Crystal; Symmetry; Case; Functional; Remark; Result
monolayer H-MoTe2 on a polar CuBiP2S6 monolayer; -; √3×√3 on 1×1 cells, rotated by 30°, the polar layer strained to fit, the polar layer's dipole towards H-MoTe2, which lies on its side with the Cu; rev-vdW-DF2; "not checked against measurements; sensitive to the choice of valence shells"; "Eb 20.71 meV/Å²; d_int (distance between the layers' facing atomic planes) 3.300 angstrom"
diamond cubic Si; -; substitutional Se impurity, charge q = 0, n_def = 1×10²⁰ cm⁻³; r2SCAN + T-matrix and Boltzmann transport; "this method missed its lab check; rough, as its electronic state depends on the k-points; sensitive to a small gap between the defect's levels"; "mode-averaged phonon-defect scattering rate at ν = 1 THz 0.45 ns⁻¹; mode-averaged phonon-defect scattering rate at ν = 1.5 THz 2.8 ns⁻¹; mode-averaged phonon-defect scattering rate at ν = 2 THz 13 ns⁻¹; mode-averaged phonon-defect scattering rate at ν = 3 THz 330 ns⁻¹; mode-averaged phonon-defect scattering rate at ν = 4 THz 170 ns⁻¹; mode-averaged phonon-defect scattering rate at ν = 6 THz 160 ns⁻¹"
beta-Si3N4; -; pair made of H at an interstitial site and the Si vacancy, M_tot = 0 μ_B at q = -1, M_tot = 1 μ_B at q = -2, metastable state at q = -2; HISS; "a lower electronic state was found; one charge is never the lowest (negative U); such values missed their lab check"; "Eem^vert (e⁻ capture, initial q = -1) 0.16 eV; vertical electron photoionization energy of the defect in charge state -2 6.57 eV; vertical PL energy, valence band hole captured by the defect at q = -2 0.06 eV; vertical photoionization energy for hole emission from charge state -1 6.46 eV"
crystalline InAlP2 (P-4m2) with 6.8×10²⁰ cm⁻³ of Si impurities at 6.25% Al-site occupancy; -; non-SOC calculation, ordered alloy host at its undoped r2SCAN lattice constants, periodic neutral impurity array; r2SCAN; "the same calculation in HSE06 missed its lab check; the sampled k-points may miss some valleys"; "electron optical mass in the jellium-doped pure host at equal carrier density 0.427 m0; bare free-carrier plasmon energy of the impurity-free host with the same number of added electrons in jellium 1.48 eV"
clean Ge(001)-2×1, strained by −3.0% in its plane; -; neutral Sn atom on Ge's site, 1.20 nm² cell; rev-vdW-DF2//r2SCAN+rVV10; r2SCAN+rVV10 missed its lab check; "surface-layer segregation energy, referenced to the ninth layer, negative if favourable -0.62 eV; layer-9-to-layer-2 segregation energy, negative values favour segregation -0.30 eV; E(layer 3, between dimer rows) − E(layer 9) -0.22 eV; fourth-layer segregation energy between the dimer rows, referenced to the ninth layer, negative if favourable -0.10 eV; E_seg(9→6), negative = favourable -0.07 eV"
C interstitial at the Σ11 (113)/[1-10] symmetric tilt GB in CoSi2 (fluorite structure); -; one impurity atom per 0.94 nm²; RPBE; "not checked against measurements; it's nearly two separate defects in one place; on the faces it's nearly two separate defects; the fracture surfaces are metastable"; Rice-Wang change in cleavage work per impurity atom (negative when embrittling), impurity at its minimum-energy site on either cleaved surface -1.20 eV
Ni3Si; Pm-3m; Co migration by the interstitial mechanism; RPBE on r2SCAN geometries; -; Co magnetic moment in the lowest-energy configuration 0.75 μ_B
IrCl(CO)3(ads) → Ir(CO)3(ads) + Cl(ads) on Ir(111) at a NH precoverage of 5.8 nm⁻²; -; 1.03 nm² surface supercell; r2SCAN+rVV10//rev-vdW-DF2; "the same calculation in rev-vdW-DF2 missed its lab check on clean surfaces' barriers; the saddle has no imaginary mode on a rigid slab"; "saddle-point energy with respect to the gaseous reactant -3.00 eV; transition-state energy relative to that on the clean surface, both referenced to the gas phase 0.76 eV"